Calculated properties

* (V_O + F) near the interface of amorphous SiO2 with overlying monoclinic HfO2(001), within monoclinic HfO2, 0.8 Å away from interface no. 2: HSE (remark: one site in one model; includes a wider rearrangement of the stack; not checked against measurements) dissociation energy for release of a free F atom, defect charge q = -1 in both initial and final states 6.39 eV, binding energy (positive if bound) relative to a free F atom (Fermi level at the CBM of monoclinic HfO2) 6.39 eV
* beryllium- and hafnium-codoped wurtzite GaN, with 16.7% and 16.7% of cation sites occupied, respectively, relaxed lattice parameters and positions (zero stress), one Ga32Be8Hf8N48 SQS, no configurational averaging: LDA (remark: not checked against measurements) electromechanical coupling coefficient k_t² 10.1 %
* monoclinic ZrO2 (P21/c), vacancy on O's site, threefold O site, neutral: PBEsol (partly with r2SCAN force constants) + T-matrix (remark: not checked against measurements; the change in the bonds probably reaches beyond the atoms calculated; the host's anharmonic force constants fit less well than usual; a lower structure may have been missed; this charge state may not be the stable one) lowest phonon scattering resonance frequency (sharp or broad) from phase-shift analysis 3.2 THz
* CH3OH(ads) → CH3O(ads) + H(ads) on Ru(0001) with 1.3 nm⁻² of preadsorbed 1,5-cyclooctadiene, 1.59 nm² cell, cod: 1,5-cyclooctadiene: RPBE//rev-vdW-DF2 (remark: any barrier to entering the layer is left out) transition-state energy relative to the gas-phase reactant 0.75 eV
* amorphous In-Ga-Zn oxide (In:Ga:Zn = 2:1:3), O atom (bonded to 2 Ga and 1 Zn; 3.30 Å from the defect) at an O vacancy holding one H (charge -1; as H on metal; the missing O was bonded to 2 In and 2 Zn; nearest metals In at 2.2 Å, In at 2.3 Å, Zn at 2.4 Å, Ga at 2.9 Å and Zn at 3.0 Å): r²SCAN (remark: not checked against measurements; a learned potential made the glass; it may ionize in a larger cell; metals trap two of the electrons, and in HSE06 such forms are almost never as stable as charge +1; without the cell's charged background, about 0.2 eV higher per unit of positive charge; with the core hole its sign may differ) initial-state O 1s core-level shift (CLS) from the mean O binding energy in the defect-free film -0.04 eV, change in the atom's initial-state O 1s binding energy on introducing the defect -0.22 eV
* the gas-phase addition Ta((CH3)3CN)(N(CH3)2)3 + SiH4 → Ta((CH3)3CNH)(N(CH3)2)3(SiH3): transition-state theory with Eckart tunneling on PBE0-D3(BJ)//ωB97X-D3(BJ) (remark: not checked against measurements; may be far slower at low pressure) log10 of the bimolecular rate constant in cm³/(molecule·s) at 100 °C (high-pressure limit) -26.4, log10 of the bimolecular rate constant in cm³/(molecule·s) at 200 °C (high-pressure limit) -23.7, log10 of the bimolecular rate constant in cm³/(molecule·s) at 300 °C (high-pressure limit) -21.9, log10 of the bimolecular rate constant in cm³/(molecule·s) at 400 °C (high-pressure limit) -20.5
* β-Si3N4(0001) with 6.0 NH2 and 6.0 NH per nm², etch step (*N)2TiF2 + HF(g) + H2O(g) → (*N)TiF3 + *NH + H2O(g) (HF breaking the Ti-N back bond, with H2O as the proton's relay; once the site has reacted with 1 HF; Ti in place of the reacting Si atom; the site also has a dative bond to *NH2), 1.50 nm² cell: r2SCAN+rVV10 (remark: this method missed its lab check on barriers) intrinsic barrier from the adsorbed state 0.79 eV, transition-state energy vs. reactants at infinite separation -0.70 eV, reverse activation energy from an intermediate 0.86 eV
* Si2N2O (Cmc21), Ni on Si's site, charge 0, spin 2, about C1 symmetry, nucleus: O with 1 Si at 1.60 Å and 1 Ni at 1.77 Å, 1.77 Å from the atom with the most spin: HSE PAW-sphere p spin population of the atom 0.185 electrons
* TMS-functionalized α-cristobalite SiO2(101) with 2.4 O-TMS and 2.4 OH per nm², Cl atom (in Cl2OS; bonded to S; Cl-S 2.06 Å) of reacted SOCl2 (turned into CH3Cl2OS (with CH3 from the slab, on Si)), adsorbate coverage of 0.61 per nm²: r2SCAN ΔSCF on r2SCAN+rVV10 geometries (remark: not checked against measurements; one of several forms of this termination; other products may be lower) Cl 2p3/2 BE shift, initial-state part (reference: Cl bonded to S in gas-phase SOCl2) -0.47 eV
* Br-covered Rh(111) at a coverage of 8.0 Br atoms/nm², starting from the clean surface, removal of one surface atom as RhBr(g), simulation cell with a 0.75 nm² cross-section parallel to the surface: RPBE//r2SCAN+rVV10 (remark: not checked against measurements; an upper bound; r2SCAN+rVV10's magnetism here may be an artefact) energy of removal at the most favourable site found, using surface ligands where any are needed 3.36 eV
* clean In2O3(111) (bixbyite, space group Ia-3), Cl atom (bonded to 2 In of the surface) of reacted SiH2Cl2 (split into ClH2Si (on O) and Cl (on In)), adsorbate coverage of 0.56 per nm²: r2SCAN ΔSCF on r2SCAN+rVV10 geometries (remark: not checked against measurements; other products may be lower) Cl 2p3/2 binding energy shift relative to Cl bonded to Si in gas-phase SiH2Cl2 -3.08 eV, Cl 2p3/2 BE shift, initial-state part (reference: Cl bonded to Si in gas-phase SiH2Cl2) -1.06 eV, Cl 2p3/2 core-level shift minus its initial-state part, relative to Cl bonded to Si in gas-phase SiH2Cl2 -2.02 eV
* Ge(100)-(2×1) slab with one OH at the same end of every dimer in a row and one H at the opposite end, C atom (in C4H10AlO; bonded to 3 H and C; one of 2 alike) of the adsorbed product of the step O-H* + AlMe2(OiPr) → O-AlMe(OiPr)* + CH4, adsorbate coverage of 0.78 per nm²: HSE06 ΔSCF on r2SCAN+rVV10 geometries (remark: its lab check passed, but had no case like this; the product may have lower forms) C 1s BE (vs. E_vac of the adsorbate-free surface, one-point calibration to experiment) 289.17 eV
* HCOOH* dissociation into HCO* and OH* on Ir(111) with 7.8 preadsorbed CO per nm², 1.03 nm² of surface per periodic cell: harmonic transition-state theory on r2SCAN+rVV10//rev-vdW-DF2 (remark: the same calculation in rev-vdW-DF2 missed its lab check on clean surfaces' barriers; the layer rearranges into a higher form than its reference, and a lower one may exist; any barrier to entering the layer is left out) log10 of the probability of reaction per impinging gas molecule at 300 °C, provided the layer does not block it -3.3
* Y2Si2O7 glass, reaction Y-O + NH3 → Y-NH2 + H-O of one molecule with one Y-O bond, one 2.26 Å Y–O bond picked for a low transition state and a low product, attacked Y bonded to 8 O, leaving O bonded to 1 Si and 2 Y at 98° and 141° to the bond: r2SCAN on r2SCAN+rVV10 geometries (remark: barely checked against measurements; a learned potential made the glass; other bonds change too; probably about 0.2 eV too low, to judge by coupled cluster on molecules; the search is unsure in glasses with a metal; the attacked bond doesn't fully break) energy of the transition state with respect to the separated reactants (free molecule and glass) 0.21 eV, ΔE‡ relative to the molecule's lowest minimum beside the bond 0.71 eV
* amorphous HfO2 bearing 6.7 OH groups per square nanometer, surface Hf atom (bonded to 7 O, and to F of the adsorbate; 1.6 Å below the adsorbate-free surface's top heavy atom) beside intact adsorbed SiF2, adsorbate coverage of 0.84 per nm²: HSE06 ΔSCF on r2SCAN+rVV10 geometries (remark: its lab check passed, but had no case like this; one small patch, and a learned potential made the glass; its calibration, in a metal, may not carry over; less sure for a transition metal in a compound) Hf 4f7/2 BE (vs. E_vac of the adsorbate-free surface, one-point calibration to experiment) 21.54 eV
* (Li, P) co-doped layered hexagonal GaN with 12.5% Li and 12.5% P on the cation sites, layers held flat, relaxed lattice parameters and positions (zero stress), one Ga36Li6P6N48 SQS, no configurational averaging: r2SCAN+rVV10 average Bader charge of Ga 1.69 e, average Bader charge of P 3.35 e, average Bader charge of Li 0.88 e, average Bader charge of N -1.79 e
* (0001)-oriented wurtzite Al0.67Sc0.33N between short-circuited titanium-terminated TiN(111) electrodes, 8 cation planes thick, ordered alloy with zigzag chains of the rarer cation, rock-salt TiN strained to fit the film, abrupt single-domain model, with Pt in place of the metal of the electrode's first plane at its top interface: r2SCAN+rVV10 (remark: not checked against measurements; the electrode is strained by up to 5.6%; an electrode reconstructed) ferroelectric modulation of the two-interface mean electron barrier (P↑ minus P↓) -0.20 eV, energy of the up-polarized state relative to the down-polarized state -1.94 J/m², first-order offset voltage applied to the top electrode to make Pup and P_down equally stable 0.86 V
* Sr,Ta-codoped polar orthorhombic Hf0.5Zr0.5O2 (Pca2₁) with 3.12% Sr and 6.25% Ta on the cation sites, relaxed lattice parameters and positions (zero stress), one Zr15Hf14Ta2SrO64 SQS, no configurational averaging: HSE06 on r2SCAN+rVV10 geometries (remark: not checked against measurements) theoretical VBM–CBM gap (counting any defect levels) 5.25 eV
* monoclinic InGaZnO4 (P2/m, no. 10), N incorporated on the O sublattice neighboring a Zn-on-Ga antisite, cation-ordered model, O sublattice site surrounded by 2 Ga + 2 Zn at 1.99 Å on average, spin moment 2 μB at charge +2 and 1 μB at charge +1, higher-energy local minimum at charge +1: HISS (remark: one charge is never the lowest (negative U)) offset ΔQ of the potential energy curve minima for charge states +2 and +1 3.38 amu^½ Å, largest atom displacement on changing charge state, +2/+1 0.21 angstrom
* clean Mo(110), one impact of a neutral 25 eV Xe atom, incident perpendicular to a 0 K slab, targeted 0.1 Å from the uppermost Mo atom, undeflected path passing 0.10 Å from a top Mo atom and 1.47 Å from one 2.1 Å below the top, depths positive below and negative above the uppermost host atom: r2SCAN molecular dynamics (remark: the total energy wasn't well conserved; one trajectory, not a mean) ΔPE at 84.9 fs 10.70 eV, ΔPE at 128.6 fs 17.13 eV, ΔPE at 211.8 fs 14.87 eV, ΔPE at 294.2 fs 5.36 eV, ΔPE at 358.3 fs 8.51 eV, ΔPE at 407.1 fs 6.99 eV
* bilayer with HfSe2 below and HfSSe above, AbC AcB stacking, HfSSe layered S-Hf-Se from the bottom, registry given bottom first, anions in caps, strained to a shared lattice constant a: LDA (remark: not checked against measurements; rough, as the gap is nearly or fully closed) d_int (distance between the layers' facing atomic planes) 2.937 angstrom, electrostatic potential difference (vacuum above minus vacuum below) 25.1 mV, ω_shear (rigid layers) 11.7 cm-1, rigid-layer LBM frequency 28.7 cm-1
* gas-phase protolysis Ni(CH2CHCH2)Cp + CH3CH2OH → Ni(CH3CH2O)Cp + CH3CHCH2: ωB97X-D3(BJ) (remark: spin-contaminated) activation entropy ΔS‡ at 298 K and 1 bar for the singlet pathway from isolated reactants -172.8 J/(mol K), zero-point energy correction to the activation enthalpy from separated reactants (singlet pathway) -8.9 kJ mol⁻¹
* a-Hf0.5Zr0.5O2/a-SiO2 stack, Hf atom (bonded to 6 O at 2.02 to 2.22 Å and 1 H at 2.20 Å; bonded to the added H; 3.4 Å into the amorphous Hf0.5Zr0.5O2 from the interface) at interstitial H (charge -2; spin moment 1 μB; 4.5 Å into the amorphous Hf0.5Zr0.5O2 from the interface) in a stack: HSE06 ΔSCF (remark: atoms' shifts narrowly missed their lab check; one small model of the interface; the mean of any spin-split line; includes a wider rearrangement of the stack; includes a move of the unpaired electrons, which photoemission may not show; the frozen core made Hf's shifts 21% too large in test molecules) Hf 4f chemical shift relative to the same atom in the absence of the defect -0.91 eV
* cubic ScAl (Pm-3m, no. 221), freestanding 2.39-nm-thick (110)-oriented thin film, at 300 K, for charge transport in the [1-10] direction in a slab of 10 atomic planes: RPBE on rescaled r2SCAN geometries (remark: not checked against measurements) ballistic conductance divided by width (Gb/W) 11.6 G₀/nm, specific ballistic conductance Gb/A 0.371 ×10¹⁵ S/m², (G_bal/A)/(G_bal/A)_bulk 0.957, conductivity relative to bulk at the same constant relaxation time 0.761
* AlN, Cr incorporated on the Al sublattice, charge +1, spin 1, about C3v symmetry, nucleus: Al with 4 N at 1.88 to 1.93 Å, 3.11 Å from the atom with the most spin, mean of 3 alike: r2SCAN on HSE06 geometries (remark: the isotropic part lacks core polarization) a_iso(²⁷Al) 6.05 MHz, ²⁷Al dipolar hyperfine coupling b (A∥ = a_iso + 2b) 0.90 MHz
* diamond cubic Si (Fd-3m), Se on Si's site next to Se on Si's site, charge +1, spin 1/2, about D3d symmetry, nucleus: Si with 4 Si at 2.35 to 2.36 Å, 3.86 Å from the atom with the most spin, mean of 6 alike: HSE (remark: probably depends on the cell's size; sensitive to the k-mesh) ∫(ρ↑ − ρ↓) dV over the atom's Voronoi cell 0.006 electrons, net s-electron spin within the atom's projector augmented-wave sphere 0.002 electrons
* (2×1) Si0.5Ge0.5(100) with one hydrogen atom chemisorbed on each atom of the surface dimers, etch step (*Ge)(*Si)(*SiH)GeH + HF(g) → (*Si)(*SiH)GeHF + *GeH (HF breaking the Ge-Ge back bond), Ge site, starting neighbours H 1.54 Å, Si 2.40 Å, Si 2.46 Å, Ge 2.44 Å, the 2.44 Å bond breaks, 1.22 nm² surface cell: r2SCAN+rVV10 (remark: one random arrangement of the alloy) ZPE correction to Ea (adsorbed state → TS) -0.10 eV, ZPE(TS) − ZPE(separated reactants) -0.06 eV, ΔZPE_ads (before reaction) 0.04 eV, ΔZPE_rxn (separated reactants → product) 0.01 eV
* gaseous RhMe2, name: dimethylrhodium: G0W0@ωB97X-D3(BJ)//ωB97X-D3(BJ) (remark: not checked against measurements) binding energy of the occupied level numbered 7 from the HOMO, degenerate sets counted once 10.7 eV, binding energy of the occupied level numbered 8 from the HOMO, degenerate sets counted once 10.9 eV, binding energy of the occupied level numbered 9 from the HOMO, degenerate sets counted once 13.5 eV, binding energy of the occupied level numbered 10 from the HOMO, degenerate sets counted once 14.0 eV, binding energy of the occupied level numbered 11 from the HOMO, degenerate sets counted once 21.5 eV
* 3C-SiC (F-43m, no. 216), Sc incorporated on the Si sublattice, lowest-energy configuration for each charge state: r²SCAN (remark: the spin is unsure; one charge would lose its carrier to a band; not checked against measurements) ε(+/0) − Ev -0.17 eV, pressure derivative of the (+1/0) level position above the valence-band maximum 0 meV/GPa, pressure dependence of the (+1/0) level depth below EC, d(EC − ET)/dP -3 meV/GPa
* diamond(100)-(2×1) with each dimer atom capped by one F, etch step (*C)2(*CF)CF + HF(g) → (*C)2CF2 + *CHF (HF breaking the C-C dimer bond), computational cell spanning 1.01 nm² in the surface plane: r2SCAN+rVV10 C-F distance at the transition state (a bond that the reaction forms) 1.92 Å, C-H distance at the transition state (a bond that the reaction forms) 1.15 Å, scissile F–H bond length in the transition structure 1.52 angstrom, scissile C–C bond length in the transition-state geometry 2.35 angstrom, TS imag. freq. (lower limit) 355 cm-1
* cubic Y2O3, Al incorporated on the Y sublattice, Y site surrounded by 6 O atoms averaging 2.28 Å away, m_tot(q = +2) = 2 μB, m_tot(q = +1) = 1 μB: r²SCAN (remark: one charge would lose its carrier to a band; this method missed its lab check) ε(2+/+) − Ev -0.03 eV, Ec − ε(2+/+) 4.70 eV
* amorphous indium gallium zinc oxide with an atomic ratio of In:Ga:Zn = 2:3:1, Zn atom (bonded to 4 O at 1.92 to 2.01 Å), sample 6, generated by quenching, no defect introduced: r2SCAN with semicore states (remark: such values missed their lab check; a learned potential made the glass) ⁶⁷Zn quadrupolar coupling constant C_Q -17.9 MHz